Computed values

According to DFT-r2SCAN, CaCdSe2 in Pmn21 has a crystal density of 4.68 g/cm³, an energy above the convex hull of competing phases of 15 meV/atom and a cohesive energy of 3.58 eV atom⁻¹. According to r²SCAN+rVV10, Ag3As2 in P-3m1 has a crystal density of 8.01 g/cm³, an energy above the convex hull of competing phases of 258 meV/atom, a cohesive energy of 2.87 eV atom⁻¹ and a DOS(E_F) of 0.45 per eV per atom.